First-principles data

When Ca₃Ni₄V(SO₄)₈ (C2/m, #12) is calculated with r²SCAN+U, the density is 3.42 g/cm³ and the energy above competing phases is 27 meV/atom.
We ran r²SCAN+rVV10 on Ca3Ga3N5 (P-1) and found that its density is 4.42 g/cm³, its energy above competing phases is 41 meV/atom and its cohesive energy is 4.51 eV/atom.
When LiHf₂₄Si₁₅ (Imm2, #44) is calculated with DFT-r2SCAN, the density is 10.88 g/cm³, the energy above competing phases is 43 meV/atom, the cohesive energy is 6.37 eV/atom and the states at Fermi level is 0.61 per eV per atom.
When CsGaO2 (I-42d) is calculated with DFT-r2SCAN, the density is 5.46 g/cm³, the energy above competing phases is 13 meV/atom and the cohesive energy is 4.25 eV/atom.
When Zr5C4 (P-1) is calculated with DFT-r2SCAN, the density is 6.37 g/cm³, the energy above competing phases is -3 meV/atom, the cohesive energy is 7.50 eV/atom and the states at Fermi level is 0.26 per eV per atom.
When AlGeTe₃ (R3̄, #148) is calculated with r²SCAN+rVV10, the density is 5.43 g/cm³, the energy above competing phases is -6 meV/atom and the cohesive energy is 3.36 eV/atom.
We ran DFT (LDA) on AlB2-type NbB2 (P6/mmm) and found that its density is 7.09 g/cm³, its energy above competing phases is -25 meV/atom and its states at Fermi level is 0.33 per eV per atom. Measurements on NbB2 (P6/mmm) find a density of 6.98 g/cm³ (hexagonal).
We ran DFT-r2SCAN on Y4MgGa12 (Im-3m) and found that its density is 6.12 g/cm³, its energy above competing phases is 46 meV/atom, its cohesive energy is 3.61 eV/atom and its states at Fermi level is 0.43 per eV per atom.